r2SCAN-D4//ωB97X-D3(BJ) gives the gas-phase reaction MoOCl4 + cyclo[OSiH2OSiH2OSiH2] → MoO(OSiH2OSiH2OSiH2Cl)Cl3 (second reactant: a molecular model of a siloxane ring of three Si; surface modeled: silica) (remark: not checked against measurements; the new group bends back onto the metal, which a surface may not allow) a reaction enthalpy at 298 K of -37.5 kJ/mol. PBE0-D3(BJ) gives the gas-phase reaction Zr(OtBu)4 + H2S → Zr(OtBu)3(SH) + tBuOH (remark: not checked against measurements) a reaction enthalpy at 298 K of 31.9 kJ/mol and a reaction entropy at 298 K and 1 bar of 10 J/(mol K). ωB97M-V//ωB97X-D3(BJ) predicts that the vapor-phase conversion of Ir(CH2CHCH2)(CO)3 and SiH2Cl2 into IrCl(CO)3 and SiH2ClCH2CHCH2 by exchange of ligands (remark: not checked against measurements) has a reaction enthalpy at 298 K of 28.1 kJ/mol, a Gibbs energy of reaction at 100 °C and 1 bar of 16.9 kJ/mol, a Gibbs energy of reaction at 200 °C and 1 bar of 14.4 kJ/mol, a Gibbs energy of reaction at 300 °C and 1 bar of 12.0 kJ/mol and a Gibbs energy of reaction at 400 °C and 1 bar of 9.7 kJ/mol. ωB97M-V//PBE0-D3(BJ) gives the gas-phase reaction TiCp(NMe2)3 + HF → TiF(NMe2)3 + CpH (remark: not checked against measurements) a reaction enthalpy at 298 K of -59.9 kJ/mol, a Gibbs energy of reaction at 298 K and 1 bar of -75 kJ/mol, a Gibbs energy of reaction at 500 K and 1 bar of -84 kJ/mol and a Gibbs energy of reaction at 700 K and 1 bar of -92 kJ/mol. PBE0-D3(BJ)//ωB97X-D3(BJ) predicts that the gas-phase oxidative addition IrCp(CO) + SiH2Cl2 → IrH(SiHCl2)Cp(CO) (remark: the same calculation in ωB97M-V missed its lab check on transition metals' reaction enthalpies; strong spin-orbit coupling is left out) has a reaction enthalpy at 298 K of -325.5 kJ/mol. ωB97M-V//PBE0-D3(BJ) gives the gas-phase reaction TaI3 → TaI2 + I (remark: not checked against measurements; a ground state's spin is unsure) a reaction enthalpy at 298 K of 308.4 kJ/mol. ωB97M-V//PBE0-D3(BJ) gives the gas-phase reaction PH2(CF3) → PH + CHF3 (remark: not checked against measurements) a reaction enthalpy at 298 K of 191.9 kJ/mol, a Gibbs energy of reaction at 298 K and 1 bar of 149 kJ/mol, a Gibbs energy of reaction at 500 K and 1 bar of 120 kJ/mol and a Gibbs energy of reaction at 700 K and 1 bar of 93 kJ/mol. r2SCAN-D4//PBE0-D3(BJ) gives the gas-phase reaction Ni(acac)2 + NH3 → Ni(NH2)(acac) + Hacac (acac: acetylacetonato) (remark: not checked against measurements; a ground state's spin is unsure; the program warned about an electronic state) a reaction enthalpy at 298 K of 135.4 kJ/mol. ωB97M-V//PBE0-D3(BJ) gives the gas-phase reaction Zr(OMe)3(OtBu) → Zr(OH)(OMe)3 + Me2C=CH2 (remark: not checked against measurements) a reaction enthalpy at 298 K of 70.2 kJ/mol, a Gibbs energy of reaction at 298 K and 1 bar of 12 kJ/mol, a Gibbs energy of reaction at 500 K and 1 bar of -29 kJ/mol and a Gibbs energy of reaction at 700 K and 1 bar of -70 kJ/mol. r2SCAN-D4//ωB97X-D3(BJ) predicts that the gas-phase reaction MoO2Br2 + B(OH)(OSiH3)2 → MoO2(OB(OSiH3)2)Br + HBr (second reactant: a molecular model of boron's hydroxyl; surface modeled: silica) (remark: not checked against measurements) has a reaction enthalpy at 298 K of 23.3 kJ/mol. PW6B95-D3(BJ)//ωB97X-D3(BJ) gives the gas-phase reaction Al(CH3CH(CH3)O)(CH3)2 + Si(OCH3)(OSiH3)3 → Al(OSi(OSiH3)3)(CH3CH(CH3)O)(CH3) + C2H6 (second reactant: a molecular model of a methoxy group; surface modeled: silica) (remark: not checked against measurements; the new group bends back onto the metal, which a surface may not allow) a reaction enthalpy at 298 K of -230.1 kJ/mol. ωB97M-V//PBE0-D3(BJ) predicts that the gas-phase reaction cyclo[C(CH(CH3)2)CH2CH2C(CH3)CHCH] → cyclo[C(CH3)CH2CH2C(CHCH3)CHCH] + CH3 has a reaction enthalpy at 298 K of 284.9 kJ/mol. PBE0-D3(BJ) gives the gas-phase reaction Ni(acac)2 → Ni(acac)(CH3) + CH3C(O)CHCO (acac: acetylacetonate) (remark: not checked against measurements; a ground state's spin is unsure) a reaction enthalpy at 298 K of 282.7 kJ/mol and a reaction entropy at 298 K and 1 bar of 249 J/(mol K). PBE0-D3(BJ)//ωB97X-D3(BJ) gives the gas-phase conversion of Al(CH3)3 to Al(CH3)2I via protonolysis by HI with release of CH4 a reaction enthalpy at 298 K of -164.1 kJ/mol. PW6B95-D3(BJ)//ωB97X-D3(BJ) gives the gas-phase oxidative addition RhCp + CH3CH2I → Rh(C2H5)CpI (remark: the same calculation in ωB97M-V missed its lab check on transition metals' reaction enthalpies) a reaction enthalpy at 298 K of -249.7 kJ/mol. PW6B95-D3(BJ)//ωB97X-D3(BJ) predicts that the gas-phase reaction MoO2Br2 + Si(OH)2(OSiH3)2 → MoO2(OSi(OH)(OSiH3)2)Br + HBr (second reactant: a molecular model of a geminal silanol; surface modeled: silica) (remark: not checked against measurements) has a reaction enthalpy at 298 K of -0.4 kJ/mol.